Simulation summary

La3LuLi4O4 in I4mm
functional: GGA-PBEsol
remark: without LO-TO splitting
highest phonon wavenumber at q = 0 (without LO–TO splitting): 527 cm-1

NbRuRhPt in No. 47
functional: PET-OMAD-S (machine-learned potential)
K0: 256 GPa

TiVGaAl in Pmmm
functional: HSE
remark: without LO-TO splitting
highest phonon wavenumber at q = 0 (without LO–TO splitting): 345 cm-1

BaYCa2Pt in No. 123
functional: r²SCAN
volume: 37.0 Å^3/atom

LiZrBi in No. 129
functional: HSEsol
calculated band gap: 0.00 eV

Pb2LaTaO6 in No. 148
functional: SevenNet-0 (machine-learned potential)
lowest optical phonon frequency at Γ (imaginary shown as negative): 25.63 cm-1

sodium thioarsenate in No. 217
functional: r²SCAN+D4
calculated minimum direct band gap: 1.934 eV

NaAlS2 in No. 166
functional: mBEEF
calculated band gap: 3.31 eV

CdZn2S3 in No. 36
functional: r²SCAN
formation energy per atom: -0.92 eV per atom

MgYScIn in No. 216
functional: GGA-PBEsol
remark: without LO-TO splitting
highest phonon wavenumber at q = 0 (without LO–TO splitting): 237 cm-1

Cs2SnClBr5 in No. 107
functional: GGA-PBEsol
remark: doubtful
directionally averaged hole effective mass (harmonic mean): 1.095 m0

BaAg2Ga in R-3m
functional: r²SCAN
c-axis resistivity–mean free path product: 72.46 10⁻¹⁶ Ω m²

ordered AlAs0.2Sb0.8 in No. 160, -2.4% biaxial strain parallel to (0001)
functional: PET-MAD-S 1.6 (machine-learned potential)
Tr(κL)/3 at room temperature: 30.30 W m-1 K-1
κph(300 K) perpendicular to the c axis: 32.67 W m-1 K-1
direction-averaged lattice contribution to the thermal conductivity at room temperature with every element isotopically pure: 30.79 W m-1 K-1

CrTiSi2C4 in No. 156
functional: HSE
net magnetic moment μ: 0.25 μB/atom

ordered Hf0.5Ti0.5Ir3 in No. 225
functional: AM05
remark: doubtful: it includes the strain energy of another functional's geometry
formation energy per atom: -0.72 eV per atom

V2NiPt2Pd in No. 25
functional: DFT-LDA
remark: doubtful: it includes the strain energy of another functional's geometry
formation energy per atom: -0.43 eV per atom